First-principles data

Li2CaMoCl8 (space group P-1) by r²SCAN+U+rVV10 -> E(VB) − E(VB−1) in the spin channel of the valence-band maximum 0.18 eV
Ag2AuNpCl8 (space group P-1) by r²SCAN+rVV10 -> E(VB) − E(VB−1) in the spin channel of the valence-band maximum 0.36 eV
ZnMnS2 (space group R3m) by r2SCAN meta-GGA -> E(VB) − E(VB−1) in the spin channel of the valence-band maximum 0.18 eV
CaFeSi2O6 (space group P-1) by r²SCAN+U -> E(VB) − E(VB−1) in the spin channel of the valence-band maximum 0.00 eV, ΔE to VB top of opposite spin 1.27 eV
KTcCl5 (space group P-1) by r²SCAN+rVV10 -> E(VB) − E(VB−1) in the spin channel of the valence-band maximum 0.19 eV
RhPuF6 (space group R-3) by r2SCAN meta-GGA -> E(VB) − E(VB−1) in the spin channel of the valence-band maximum 0.18 eV, ΔE to VB top of opposite spin 1.83 eV
Cs2Cr2USe6 (space group C2/m) by r²SCAN+rVV10 -> E(VB) − E(VB−1) in the spin channel of the valence-band maximum 0.00 eV
NaCuPS4 (space group I4/mcm) by r2SCAN meta-GGA -> E(VB) − E(VB−1) in the spin channel of the valence-band maximum 0.00 eV